bare TiN(100) slab, reaction RuO4 → RuO3* + O* at a full inhibitor layer of acetic acid (bound by AcOH → C2H3O2* + ½ H2; 5.6 per nm²), less one molecule per cell,, 1.78 nm² slab cell, gas phase at 10 Pa by transition-state theory on optB88-vdW//r2SCAN+rVV10 (remark: not checked against measurements; an unconfirmed saddle; its electronic state is in doubt; the product can fall back, so it assumes a further step that takes 1 s; with estimated vibrations) => log10 of the net rate per site in s⁻¹, ignoring competing reactions (150 °C) -6.6, log10 of the net rate per site in s⁻¹, ignoring competing reactions (250 °C) -5.2, log10 of the net rate per site in s⁻¹, ignoring competing reactions (350 °C) -4.2
amorphous Al₂O₃ with 7.2×10¹⁴ OH/cm², reaction O-H* + MoCl5 → O-MoCl4* + HCl at a full inhibitor layer of benzoic acid (bound by PhCOOH + OH* → C7H5O2* + H2O; 4.5 per nm²), less one molecule per cell,, 1.11 nm² slab cell, gas phase at 10 Pa by transition-state theory on optB88-vdW//r2SCAN+rVV10 (remark: not checked against measurements; an unconfirmed saddle; one patch of a glass that a learned potential made; other bonds change too; the slab has a lower form; with estimated vibrations) => log10 of the net rate per site in s⁻¹, ignoring competing reactions (250 °C) 1.1, log10 of the net rate per site in s⁻¹, ignoring competing reactions (400 °C) 0.5, log10 of the net rate per site in s⁻¹, ignoring competing reactions (550 °C) 0.2